Simulation summary

monoclinic Na2PuZrTe4 [P2/m, no. 10] was studied in r²SCAN+rVV10, where its NN Zr–Te separation equals 2.97 Å, its NN Pu–Te separation equals 3.11 Å and its NN Na–Te separation equals 3.12 Å. Ti6Mo2Zn [C2/m] was studied in r²SCAN, where its nearest-neighbour spacing d(Mo–Mo) equals 2.63 Å, its NN Ti–Mo separation equals 2.66 Å and its NN Ti–Zn separation equals 2.74 Å. Within r²SCAN, tetragonal Sc5Mg4Hf [P4/mmm, no. 123] is found to have a NN Sc–Hf separation of 3.15 Å and a NN Sc–Mg separation of 3.18 Å. Within r²SCAN, hexagonal ordered Ta2Sn0.5Ge0.5C [P-6m2, no. 187] is found to have a NN Ta–C separation of 2.19 Å, a NN Ta–Ge separation of 2.69 Å and a NN Ta–Sn separation of 2.95 Å.